DFT results

When a single Ti adatom at an A step (with a square microfacet) of Pd(111) is calculated with RPBE (remark: the same calculation in r2SCAN+rVV10 missed its lab check on barriers; the adatom is metastable, as it's lower once it enters or rearranges the surface; the slab's magnetism may be an artefact), the Schwoebel barrier for exchange at the step edge (descent saddle less terrace saddle) is 0.130 eV.